Calculated properties

Q: What does LC-ωPBE-D3(BJ)/SMD//B3LYP-D4 give for the breaking of the Zr-O bond in a cluster model of ZrO$_{2}$, Zr(OH)$_{2}$F-OZr(OH)$_{3}$, on reaction with H$_{3}$PO$_{4}$ in the aqueous phase (3 extra explicit H2O, [etchant] = 1 M, incoming ligand coordinates to the metal first) (remark: this method missed its lab check; the change with temperature is unreliable; the metal has fewer neighbors than in many solids, so may react far more easily than its film; the metal may hold too few waters; ωB97M-V's barriers on metals are below measured ones; forms with a further bridge, which can be much lower, were left out)?
A: The log10 of the reaction rate per bond in 1/s from the Eyring equation at 80 °C with 1 M etchant is 5.7 and the log10 of the reaction rate per bond in 1/s from the Eyring equation at 160 °C with 1 M etchant is 7.0.

Task: estimate the LC-ωPBE-D3(BJ)/SMD//B3LYP-D4 result for the aqueous oxidation of the Ge-Si bond of Ge(OH)2F-SiH3 (a cluster model of SiGe) by peracetic acid (3 further explicit waters, etchant at 1 mol/L, multistep oxidation) (remark: this method missed its lab check; the change with temperature is unreliable; ωB97M-V's barriers for Ge and SiGe are far above those from measured etch rates).
Answer: log10 of the reaction rate per bond in 1/s from the Eyring equation at 80 °C with 1 M etchant -0.3

Task: estimate the ωB97M-V/C-PCM//B3LYP-D4 result for the cleavage of the Zr–O bond by aqueous OH⁻ in the Zr(OH)$_{3}$-OZr(OH)$_{3}$ cluster model of ZrO$_{2}$ (2 more waters included explicitly, 1 mol dm⁻³ etchant, proceeds by hydrolysis) (remark: this method missed its lab check; the change with temperature is unreliable; the metal has fewer neighbors than in many solids, so may react far more easily than its film; the metal may hold too few waters; ωB97M-V's barriers on metals are below measured ones; forms with a further bridge, which can be much lower, were left out).
Answer: log10 of the reaction rate per bond in 1/s from the Eyring equation at 80 °C with 1 M etchant 2.5

Q: What does r²SCAN-D4/SMD//B3LYP-D4 give for wet-chemical scission of the gallium silicate model compound Ga(OH)$_{2}$(H$_{2}$O)–OSi(OH)$_{3}$ at its Ga–O linkage by HF combined with H$_{3}$O⁺ in aqueous medium (pathway with the new ligand coordinating to the metal first, 3 additional explicit waters, preformed etchant complex at 1 mol/L) (remark: this method missed its lab check; the change with temperature is unreliable; the metal has fewer neighbors than in many solids, so may react far more easily than its film; the metal may hold too few waters; ωB97M-V's barriers on metals are below measured ones; forms with a further bridge, which can be much lower, were left out)?
A: The log10(k$_{Eyring}$/s⁻¹) per bond at 80 °C with 1 mol/L pre-associated etchant is 6.1.

Q: What does PBE0-D3(BJ)/SMD//B3LYP-D4 give for the aqueous cleavage of the Si-C bond of SiF3-C≡CH (a cluster model of a low-k film, as made or after a plasma) by acid hydrolysis with H3O⁺ (extra explicit waters: 3, etchant: 1 M, mechanism: associative) (remark: this method missed its lab check; the change with temperature is unreliable; probably too high, as the hydronium must stay beside the bond)?
A: The log10 of the reaction rate per bond in 1/s from the Eyring equation at 80 °C with 1 M etchant is -6.2 and the log10 of the reaction rate per bond in 1/s from the Eyring equation at 160 °C with 1 M etchant is -4.6.

Q: What does PBE0-D3(BJ)/SMD//B3LYP-D4 give for the aqueous cleavage of the Si-O bond of SiH2(SiH3)-OH (a cluster model of silicon) by OH⁻ (extra explicit waters: 3, etchant: 1 M, mechanism: associative) (remark: this method missed its lab check; the change with temperature is unreliable)?
A: The log10 of the reaction rate per bond in 1/s from the Eyring equation at 80 °C with 1 M etchant is 4.7.

Q: What does PBE0-D3(BJ)/SMD//B3LYP-D4 give for the Ge-Ge bond oxidation of GeH(GeH$_{3}$)(OH)-GeH$_{3}$ (germanium cluster model) by peracetic acid with HF in aqueous solution (3 extra explicit H2O, preassociated etchant at 1 mol/L, multistep oxidation) (remark: this method missed its lab check; the change with temperature is unreliable; B3LYP-D4 and ωB97M-V disagree, so the saddle may be misplaced; ωB97M-V's barriers for Ge and SiGe are far above those from measured etch rates)?
A: The log10(k$_{Eyring}$/s⁻¹) per bond at 80 °C with 1 mol/L pre-associated etchant is -2.4.

Task: estimate the r²SCAN-D4/SMD//B3LYP-D4 result for cleavage of Ti-O in Ti(OH)$_{3}$-OTi(OH)$_{3}$ by HOOC-COOH in water, Ti(OH)$_{3}$-OTi(OH)$_{3}$ being a cluster model of TiO$_{2}$ (3 extra explicit H2O, [etchant] = 1 M, incoming ligand coordinates to the metal first) (remark: this method missed its lab check; the change with temperature is unreliable; the metal has fewer neighbors than in many solids, so may react far more easily than its film; the metal may hold too few waters; ωB97M-V's barriers on metals are below measured ones; forms with a further bridge, which can be much lower, were left out).
Answer: log10 of the reaction rate per bond in 1/s from the Eyring equation at 80 °C with 1 M etchant 4.3

Q: What does ωB97M-V/C-PCM//B3LYP-D4 give for the cleavage of the Si–H bond in Si(SiH$_{3}$)$_{3}$-H (Si cluster model) by aqueous OH⁻ (A-type (associative) path, +1 explicit H2O, 1 M etchant) (remark: this method missed its lab check; the change with temperature is unreliable; with so few waters the barrier may be far off)?
A: The log10 of the reaction rate per bond in 1/s from the Eyring equation at 80 °C with 1 M etchant is 6.0.

Q: What does ωB97M-V/C-PCM//B3LYP-D4 give for the reaction of the Cl⁻ anion with WO$_{2}$(OH)–OWO$_{2}$OH (model compound for WO$_{3}$) that cleaves the W–O linkage in water (3 extra explicit H2O, [etchant] = 1 M, incoming ligand coordinates to the metal first) (remark: this method missed its lab check; the change with temperature is unreliable; rough, as its top isn't a saddle; the metal has fewer neighbors than in many solids, so may react far more easily than its film; the metal may hold too few waters; ωB97M-V's barriers on metals are below measured ones; forms with a further bridge, which can be much lower, were left out)?
A: The log10 of the reaction rate per bond in 1/s from the Eyring equation at 80 °C with 1 M etchant is 4.5.

Task: estimate the LC-ωPBE-D3(BJ)/SMD//B3LYP-D4 result for the aqueous cleavage of the Si-N bond of SiF3-NHSiH3 (a cluster model of silicon nitride) by H3PO4 with H3O⁺ (3 further explicit waters, etchant at 1 mol/L, its parts already together, associative path) (remark: this method missed its lab check; the change with temperature is unreliable; ωB97M-V's Si-N barriers are far below those from measured etch rates).
Answer: log10(k$_{Eyring}$/s⁻¹) per bond at 160 °C with 1 mol/L pre-associated etchant 5.3

Task: estimate the ωB97M-V/C-PCM//B3LYP-D4 result for neutral Ga–N bond hydrolysis in Ga(OH)F(H$_{2}$O)–NHGa(OH)$_{2}$(H$_{2}$O) (GaN cluster model) in water (hydrolysis in pure water, 3 additional explicit water molecules) (remark: this method missed its lab check; the change with temperature is unreliable; the metal has fewer neighbors than in many solids, so may react far more easily than its film; the metal may hold too few waters; ωB97M-V's barriers on metals are below measured ones; forms with a further bridge, which can be much lower, were left out).
Answer: common logarithm of the transition-state theory (TST) rate per bond per second in pure water at 80 °C 5.7 and common logarithm of the transition-state theory (TST) rate per bond per second in pure water at 160 °C 5.2